Computed values

monoclinic AlCl3 in C2/m, no. 12, nanosheet, 2L
functional: rSCAN
remark: doubtful
mean electron mass: 1.14 electron masses

monoclinic ordered Ga0.5Al0.5N in Cm, no. 8, V_Ga⁰ defect (site 3 of 3), periodic cell with 36 atoms
functional: DFT (PBEsol)
net spin moment of the cell: 3.001 μB
largest spin moment on one atom: 0.431 μB

orthorhombic V3B4(100) slab in Immm, no. 71, 5.9 Å slab
functional: DFT-LDA
density of states within about 0.2 eV of the Fermi level: 0.539 states/eV per atom

orthorhombic SiO2(010) slab in Pna21, no. 33, 14.1 Å slab
functional: DFT (PBEsol)
surface energy: 2.02 J/m²
observed: SiO2 (phase not stated): mean surface energy = 0.3 J/m²

monoclinic Zn6S2Se3Te in Pm, no. 6
functional: DFT (PBEsol)
hole mass (harmonic mean over directions): 0.260 m_e

ZnO
functional: vdW-DF-cx
calculated smallest direct gap: 0.705 eV
observed: band gap = 3.2 eV (300 K)

tetragonal MoN(110) slab in I4/mmm, no. 139, 4.0 Å slab
functional: DFT (PBE)
remark: doubtful: it includes the strain energy of another functional's geometry
surface energy: 1.38 J/m²

cubic W4TaY in F-43m, no. 216
functional: MACE-MPA-0 (machine-learned potential)
longitudinal speed of sound in a polycrystal: 4.620 km/s
transverse speed of sound in a polycrystal: 2.192 km/s
elastic Debye temperature: 276.6 K

hexagonal ordered Ge0.75Si0.25(10-10) slab in P63mc, no. 186, 13.9-Å-thick slab passivated with hydrogen
functional: PW91
ionization potential: 4.43 eV

η-Sn4Au(001) slab in Ccce, no. 68, 6.5 Å slab
functional: optB88-vdW
remark: doubtful: it includes the strain energy of another functional's geometry
surface energy: 0.53 J/m²

B2 AuMg in Pm-3m, no. 221
functional: MACE-MPA-0 (machine-learned potential)
energy of formation: -0.61 eV per atom

trigonal ordered InP0.5Sb0.5 in P3m1, no. 156, Te_Sb defect, +0.5% biaxial strain in the (0001) plane, 1/9 doping
functional: DFT-LDA
density of states within about 0.4 eV of the Fermi level: 0.112 states/eV per atom